HSE06 on r2SCAN geometries run on amorphous mixed oxide of indium, gallium and zinc in the atomic proportions 2:3:1, In atom (bonded to 5 O; to 4 O without the defect; 2.84 Å from the defect) at interstitial H (charge +1; as a hydroxyl; nearest metals Ga at 2.5 Å, In at 2.6 Å, In at 2.8 Å, In at 2.8 Å and In at 3.1 Å) (remark: such values missed their lab check, which had only other elements; a learned potential made the glass; the sign means little, as η is near 1) finished: quadrupole coupling C_Q of ¹¹⁵In = -263 MHz
LAK on r2SCAN geometries run on In-Zn-O in the amorphous phase (In:Zn at. ratio 2:1), In atom (bonded to 6 O; 3.64 Å from the defect) at an O vacancy (charge +2; the missing O was bonded to 3 In; nearest metals In at 1.9 Å, In at 2.2 Å, In at 2.5 Å, In at 3.0 Å and In at 3.2 Å) (remark: such values missed their lab check, which had only other elements; a learned potential made the glass) finished: quadrupole coupling C_Q of ¹¹⁵In = 135 MHz
LAK on r2SCAN geometries run on In-Ga-O in the amorphous phase (In:Ga at. ratio 1:2), In atom (bonded to 5 O at 2.09 to 2.29 Å), pristine, quenched model 4 (remark: such values missed their lab check, which had only other elements; a learned potential made the glass) finished: quadrupole coupling C_Q of ¹¹⁵In = -251 MHz
LAK on r2SCAN geometries run on amorphous mixed oxide of indium, gallium and zinc in the atomic proportions 3:1:1, In atom (bonded to 6 O at 2.03 to 2.45 Å), pristine, quenched model 8 (remark: such values missed their lab check, which had only other elements; a learned potential made the glass) finished: quadrupole coupling C_Q of ¹¹⁵In = 185 MHz
r2SCAN run on In-Ga-O in the amorphous phase (In:Ga at. ratio 1:1), In atom (bonded to 6 O; 3.93 Å from the defect) at an O vacancy (charge +2; the missing O was bonded to 3 In and 1 Ga; nearest metals In at 2.4 Å, In at 2.5 Å, Ga at 2.7 Å, In at 2.7 Å and Ga at 3.2 Å) (remark: such values missed their lab check, which had only other elements; a learned potential made the glass; the structure isn't a minimum in HSE06) finished: quadrupole coupling C_Q of ¹¹⁵In = 123 MHz, field-gradient asymmetry η = 0.40
LAK on r2SCAN geometries run on In-Zn-O in the amorphous phase (In:Zn at. ratio 5:1), In atom (bonded to 5 O; to 6 O without the defect; 2.44 Å from the defect) at an O vacancy holding one H (charge +1; as H on metal; the missing O was bonded to 3 In; nearest metals In at 2.1 Å, In at 2.3 Å, In at 2.4 Å, Zn at 3.1 Å and In at 3.8 Å) (remark: such values missed their lab check, which had only other elements; a learned potential made the glass; the sign means little, as η is near 1) finished: quadrupole coupling C_Q of ¹¹⁵In = -224 MHz
r2SCAN with semicore states run on amorphous In-Zn oxide (In:Zn = 1:2), In atom (bonded to 6 O at 2.07 to 2.33 Å), defect-free, quenched sample 3 (remark: such values missed their lab check, which had only other elements; a learned potential made the glass) finished: quadrupole coupling C_Q of ¹¹⁵In = 222 MHz
r2SCAN run on amorphous In2O3, In atom (bonded to 5 O; 3.94 Å from the defect) at interstitial H (charge +1; as a hydroxyl; nearest metals In at 2.6 Å, In at 2.7 Å, In at 2.8 Å, In at 2.9 Å and In at 2.9 Å) (remark: such values missed their lab check, which had only other elements; a learned potential made the glass) finished: quadrupole coupling C_Q of ¹¹⁵In = 154 MHz, field-gradient asymmetry η = 0.74
HSE06 on r2SCAN geometries run on amorphous mixed oxide of indium, gallium and zinc in the atomic proportions 2:1:2, In atom (bonded to 6 O; to 5 O without the defect; 3.89 Å from the defect) at interstitial H (charge -1; as H on metal; nearest metals Ga at 1.6 Å, Ga at 1.9 Å, Zn at 3.1 Å, In at 3.1 Å and Ga at 3.4 Å) (remark: such values missed their lab check, which had only other elements; a learned potential made the glass; usually not the lowest form at this charge; includes a lasting rearrangement of the glass) finished: quadrupole coupling C_Q of ¹¹⁵In = -152 MHz
r2SCAN run on amorphous In-Ga-Zn oxide (In:Ga:Zn = 5:1:3), In atom (bonded to 6 O; 2.33 Å from the defect) at interstitial H (charge -1; as a hydroxyl; nearest metals In at 2.3 Å, Zn at 2.5 Å, In at 2.5 Å, In at 2.7 Å and Zn at 3.0 Å) (remark: such values missed their lab check, which had only other elements; a learned potential made the glass; metals trap two of the electrons, and in HSE06 such forms are almost never as stable as charge +1; includes a lasting rearrangement of the glass) finished: quadrupole coupling C_Q of ¹¹⁵In = 207 MHz, field-gradient asymmetry η = 0.66
LAK on r2SCAN geometries run on amorphous mixed oxide of indium, gallium and zinc in the atomic proportions 10:1:1, In atom (bonded to 6 O; 3.70 Å from the defect) at an O vacancy with one H 2.5 Å away (charge -1; as H on metal; the missing O was bonded to 3 In and 1 Ga; the metals nearest to the vacant site are Ga at 1.6 Å, In at 2.1 Å, In at 2.2 Å, In at 2.4 Å and In at 3.6 Å) (remark: such values missed their lab check, which had only other elements; a learned potential made the glass; the structure isn't a minimum in HSE06; metals trap two of the electrons, and in HSE06 such forms are almost never as stable as charge +1) finished: quadrupole coupling C_Q of ¹¹⁵In = -219 MHz
r2SCAN with semicore states run on amorphous In-Ga-Zn oxide (In:Ga:Zn = 1:3:6), In atom (bonded to 5 O at 2.09 to 2.21 Å), defect-free, quenched sample 8 (remark: such values missed their lab check, which had only other elements; a learned potential made the glass; the sign means little, as η is near 1) finished: quadrupole coupling C_Q of ¹¹⁵In = -211 MHz
LAK on r2SCAN geometries run on amorphous In-Ga oxide (In:Ga = 3:1), In atom (bonded to 6 O; 2.81 Å from the defect) at interstitial H (charge -1; as a hydroxyl; nearest metals In at 2.4 Å, Ga at 2.6 Å, In at 2.6 Å, In at 2.7 Å and In at 2.8 Å) (remark: such values missed their lab check, which had only other elements; a learned potential made the glass; it may ionize in a larger cell; metals trap two of the electrons, and in HSE06 such forms are almost never as stable as charge +1) finished: quadrupole coupling C_Q of ¹¹⁵In = 101 MHz
r2SCAN with semicore states run on amorphous mixed oxide of indium, gallium and zinc in the atomic proportions 5:1:6, In atom (bonded to 6 O at 2.09 to 2.26 Å), pristine, quenched model 7 (remark: such values missed their lab check, which had only other elements; a learned potential made the glass) finished: quadrupole coupling C_Q of ¹¹⁵In = 132 MHz
LAK on r2SCAN geometries run on In-Ga-O in the amorphous phase (In:Ga at. ratio 1:5), In atom (bonded to 5 O and 1 H; to 6 O without the defect; 1.97 Å from the defect) at an O vacancy holding one H (charge +1; as H on metal; the missing O was bonded to 1 In and 2 Ga; nearest metals Ga at 1.7 Å, In at 2.1 Å, Ga at 2.3 Å, Ga at 3.2 Å and Ga at 3.4 Å) (remark: such values missed their lab check, which had only other elements; a learned potential made the glass) finished: quadrupole coupling C_Q of ¹¹⁵In = 343 MHz
LAK on r2SCAN geometries run on amorphous mixed oxide of indium, gallium and zinc in the atomic proportions 1:4:1, In atom (bonded to 6 O at 2.14 to 2.24 Å), pristine, quenched model 8 (remark: such values missed their lab check, which had only other elements; a learned potential made the glass) finished: quadrupole coupling C_Q of ¹¹⁵In = -120 MHz
LAK on r2SCAN geometries run on amorphous In-Ga-Zn oxide (In:Ga:Zn = 3:2:1), In atom (bonded to 6 O; 3.84 Å from the defect) at an O vacancy holding one H (charge +1; as H on metal; the missing O was bonded to 1 Ga and 3 Zn; nearest metals Ga at 1.8 Å, Zn at 2.1 Å, Zn at 2.4 Å, Zn at 2.5 Å and In at 3.2 Å) (remark: such values missed their lab check, which had only other elements; a learned potential made the glass) finished: quadrupole coupling C_Q of ¹¹⁵In = 258 MHz
r2SCAN run on amorphous mixed oxide of indium, gallium and zinc in the atomic proportions 1:3:2, In atom (bonded to 6 O; 2.62 Å from the defect) at interstitial H (charge +1; as a hydroxyl; nearest metals Zn at 2.5 Å, Zn at 2.5 Å, In at 2.6 Å, In at 2.7 Å and In at 2.8 Å) (remark: such values missed their lab check, which had only other elements; a learned potential made the glass; the sign means little, as η is near 1) finished: quadrupole coupling C_Q of ¹¹⁵In = 141 MHz, field-gradient asymmetry η = 0.99
r2SCAN with semicore states run on In-Ga-O in the amorphous phase (In:Ga at. ratio 2:1), In atom (bonded to 6 O at 2.08 to 2.36 Å) (the higher in coupling of 2 such), pristine, quenched model 4 (remark: such values missed their lab check, which had only other elements; a learned potential made the glass; the sign means little, as η is near 1) finished: quadrupole coupling C_Q of ¹¹⁵In = 151 MHz
r2SCAN run on amorphous In-Ga-Zn oxide (In:Ga:Zn = 1:1:4), In atom (bonded to 5 O; 2.74 Å from the defect) at an O vacancy holding two H (charge +2; as one H on metal and a hydroxyl; the missing O was bonded to 1 In, 1 Ga and 2 Zn; nearest metals Ga at 1.9 Å, Zn at 2.0 Å, In at 2.6 Å, Ga at 3.3 Å and Zn at 3.5 Å) (remark: such values missed their lab check, which had only other elements; a learned potential made the glass; the structure isn't a minimum in HSE06) finished: quadrupole coupling C_Q of ¹¹⁵In = 275 MHz, field-gradient asymmetry η = 0.08
LAK on r2SCAN geometries run on amorphous In-Ga-Zn oxide (In:Ga:Zn = 4:1:1), In atom (neighbours O at 2.16, 2.22, 2.27, 2.32 and 2.49 Å; H at 1.78 Å; nearest metal Zn at 3.15 Å; 1.78 Å from the defect) at two interstitial H from a split H2 (charge 0; as one H on metal and a hydroxyl; the metals nearest to either H are In at 1.8 Å, In at 2.6 Å, In at 2.6 Å, In at 2.6 Å and In at 2.7 Å) (remark: such values missed their lab check, which had only other elements; a learned potential made the glass) finished: quadrupole coupling C_Q of ¹¹⁵In = -350 MHz, field-gradient asymmetry η = 0.34
LAK on r2SCAN geometries run on In-Zn-O in the amorphous phase (In:Zn at. ratio 1:5), In atom (bonded to 5 O; to 6 O without the defect; 2.50 Å from the defect) at an O vacancy (charge 0; the missing O was bonded to 1 In and 3 Zn; nearest metals Zn at 1.7 Å, Zn at 1.7 Å, Zn at 1.7 Å, In at 2.5 Å and In at 3.4 Å) (remark: such values missed their lab check, which had only other elements; a learned potential made the glass) finished: quadrupole coupling C_Q of ¹¹⁵In = -192 MHz
LAK on r2SCAN geometries run on amorphous InGaZnO₄ (a-InGaZnO₄), In atom (with a share of the trapped electrons; neighbours O at 2.10, 2.28 and 2.30 Å; nearest metal Zn at 2.63 Å; 2.08 Å from the defect) at an O vacancy holding one H (charge -1; as H on metal; the missing O was bonded to 2 In and 2 Zn; nearest metals Zn at 1.8 Å, Zn at 2.0 Å, In at 2.1 Å, In at 2.6 Å and Zn at 3.8 Å) (remark: such values missed their lab check, which had only other elements; a learned potential made the glass; it may ionize in a larger cell; metals trap two of the electrons, and in HSE06 such forms are almost never as stable as charge +1) finished: quadrupole coupling C_Q of ¹¹⁵In = -464 MHz, field-gradient asymmetry η = 0.23